surface-bound MoF4 on silicon-terminated tetragonal MoSi2(112) / optB88-vdW//rev-vdW-DF2 (remark: the same calculation in rev-vdW-DF2 missed its lab check; some starts fell apart, so it may be short-lived) / Ead (negative = bound): -3.02 eV / formation energy referenced to solid Mo and gas-phase HF and H2: -3.04 eV
SiCl2 adsorbed on hydroxylated anatase TiO2(001), with 4.7 terminal OH per nm², coverage 0.78 per nm², intact / r²SCAN+rVV10 (remark: not checked against measurements; the gap nearly closes, so it's sensitive to the cell and method; the real surface's reconstruction is left out; a bond of the surface opens) / energy of adsorption, negative when adsorption is favorable: -3.36 eV
cyclo[CH(SiH3)CHCHCHCH] adsorbed on Si-terminated C49-TiSi2(021) (axes a < c < b) / rev-vdW-DF2 (remark: this method missed its lab check) / Ead (negative = bound): -1.74 eV / formation energy taking SiH4(g), CH4(g) and H2(g) as reference states: 4.26 eV
W(NtBu)2(NMe2)2 adsorbed on hydroxylated monoclinic HfO2(-111), with 2.3 terminal OH and 2.3 bridging OH per nm², coverage 0.57 per nm², intact / RPBE-D3//r²SCAN+rVV10 (remark: not checked against measurements; at best metastable, as a reacted form is lower in r2SCAN+rVV10) / energy of adsorption, negative when adsorption is favorable: -1.44 eV
adsorbed HCN on Ru(10-15) / r²SCAN+rVV10//rev-vdW-DF2 (remark: the same calculation in rev-vdW-DF2 missed its lab check) / Ead (negative = bound): -2.94 eV / formation energy taking CH4(g), NH3(g) and H2(g) as reference states: 0.64 eV
MoO2Cl2 adsorbed at the hydroxylated (111) facet of bixbyite-structured In2O3 bearing 3.4 bridging OH groups per nm², coverage 0.56 per nm², intact / rev-vdW-DF2//r²SCAN+rVV10 (remark: not checked against measurements; a bond of the surface opens) / energy of adsorption, negative when adsorption is favorable: -2.10 eV
HCOOH adsorbate on dimerized Si0.5Ge0.5(100), 2×1 reconstruction, every dimer atom carrying exactly one H, coverage 0.82 per nm², intact / ωB97M-V//r²SCAN+rVV10 (remark: not checked against measurements; one random arrangement of the alloy; at best metastable, as a reacted form is lower in r2SCAN+rVV10) / energy of adsorption, negative when adsorption is favorable: -0.37 eV
WF6 adsorbed on bare Pd(111), coverage 0.95 per nm², intact / r²SCAN+rVV10 (remark: this method missed its lab check) / energy of adsorption, negative when adsorption is favorable: -0.56 eV
3-hexyne adsorbed on bare α-MoO3(010), coverage 0.77 per nm², intact / r²SCAN+rVV10 (remark: electrons probably enter the slab's conduction band, so it's sensitive to the cell and method; a bond of the surface opens) / energy of adsorption, negative when adsorption is favorable: -1.32 eV
H2 adsorbate on a clean InP(110) substrate, coverage 0.68 per nm², intact / ωB97M-V//r²SCAN+rVV10 (remark: the same calculation in r2SCAN+rVV10 missed its lab check) / energy of adsorption, negative when adsorption is favorable: -0.12 eV
ZrCp(NMe2)3 adsorbed on bare MgO(100), coverage 0.71 per nm², intact / r²SCAN+rVV10 (remark: not checked against measurements; a bond of the surface opens) / energy of adsorption, negative when adsorption is favorable: -1.24 eV
SiH4 adsorbed on a β-Si3N4(10-10) surface terminated with 4.5 NH2 nm⁻² and 4.5 NH nm⁻², coverage 0.76 per nm², intact / CCSD(T)-corrected RPA+rSE//r²SCAN+rVV10 (remark: not checked against measurements) / energy of adsorption, negative when adsorption is favorable: -0.26 eV
MoBr4 adsorbed on Mo(110) precovered with 23.2 B per nm², 1.12 nm² cell / r²SCAN+rVV10//rev-vdW-DF2 (remark: the same calculation in rev-vdW-DF2 missed its lab check on clean surfaces) / Ead (negative = bound): -0.69 eV
amorphous Si2N2O surface (NH2: 1.7 nm⁻², OH: 3.4 nm⁻², NH: 3.4 nm⁻²) with adsorbed HF, coverage 0.85 per nm², intact / r²SCAN+rVV10 (remark: not checked against measurements; one small patch, and a learned potential made the glass; the surface is metastable, as it has a lower form) / energy of adsorption, negative when adsorption is favorable: -0.91 eV
SiH4 on hydroxyl-covered β-Ga2O3(010), terminal OH density 5.8 nm⁻², bridging OH density 5.8 nm⁻², coverage 0.73 per nm², intact / HSE06-D3//r²SCAN+rVV10 (remark: not checked against measurements) / energy of adsorption, negative when adsorption is favorable: -0.37 eV
Hf(OiPr)4 adsorbed on dried amorphous SiO2, with strained, exposed Si and 1.4 free OH per nm², coverage 0.34 per nm², intact / RPBE-D3//r²SCAN+rVV10 (remark: the same calculation in r2SCAN+rVV10 missed its lab check; one small patch, and a learned potential made the glass; counts from the monomer, though the vapour can be largely dimers; the surface is metastable, as it has a lower form; at best metastable, as a reacted form is lower in r2SCAN+rVV10) / energy of adsorption, negative when adsorption is favorable: -2.83 eV